According to r2SCAN with independent particles and HSE06's gap, at 589 nm, Sr2Al2O5 (Pbca) (gap: HSE06, wavelength: 589, thickness: 500) has a refractive index at 589 nm (for photon energies below the direct gap) of 1.73 and a refractive-index anisotropy Δn at 589 nm (when below the direct energy gap) of 0.019.
At the HSE06, with r2SCAN's spin-orbit correction level, Sr2YAg5S6 (C2/m) shows a theoretical band gap energy E<sub>g</sub> of the photodiode material of 2.28 eV.
At the r2SCAN+U level, CuNiO2 (C2/m) shows a maximum zone-center phonon frequency without the nonanalytic correction of 572 cm^-1, a strength of the most intense infrared absorption line normalised to the summed strength of all lines of 39 %, an IR intensity of the strongest mode of 794 km/mol per formula unit, a total IR intensity per unit volume of 53.26 km/mol per Å³ and a frequency ω of the phonon with the highest infrared intensity of 467 cm^-1.
At the r2SCAN+rVV10 level, RbAs (P212121) shows a κ<sub>ph</sub>,a (300 K, r2SCAN BTE) of 0.83 W/mK, a lattice thermal cond. κ<sub>latt</sub> ∥ b (T = 300 K, r2SCAN, Boltzmann eq.) of 0.42 W/mK, a c-axis phonon thermal conductivity κ<sub>ph</sub> at T = 300 K (Boltzmann transport equation, r²SCAN meta-GGA) of 0.46 W/mK, a Λ<sub>50</sub> at 300 K (phonon BTE, r2SCAN) of 7.1 nm, a direction-averaged phonon thermal conductivity of the isotopically pure crystal at 300 K from the Boltzmann transport equation with r2SCAN of 0.57 W/mK and a fractional four-phonon contribution to the inverse lifetime of heat-carrying phonons at 300 K from Boltzmann transport theory at the r2SCAN level of 10.4 %.
According to r2SCAN meta-GGA, the (110) surface of Fe2Pt (I4/mmm) has a surface energy per unit area of 2.00 J/m².
According to r2SCAN+DMFT at 600 K with a fixed double counting, Mn<sub>4</sub>Fe<sub>3</sub>Al (R-3m) (double counting: fixed, bands: r2scan, kelvin: 600) has a relative change in resistivity for a tenfold reduction in the assumed scattering rate of 5 %, a S²σ (paramagnetic, DMFT, T = 600 K) of 0.0 μW/(cm K²) and an electronic contribution to the thermal conductivity of the paramagnetic phase at 600 K (DMFT) of 12.8 W/mK.
According to r2SCAN meta-GGA, Y<sub>2</sub>TiO<sub>5</sub> (Pnma) has a density of 5.74 g/cm3, an E<sub>compound</sub> − E<sub>competing</sub> phases of 100 meV atom⁻¹ and an atomization energy per atom of 7.03 eV per atom.
At the full matrix elements in PBEsol, on HSE06's bands level, CaMg<sub>2</sub>Sb<sub>2</sub> (P-3m1) shows a mobility of holes computed using the full matrix elements of 210 cm² V⁻¹ s⁻¹.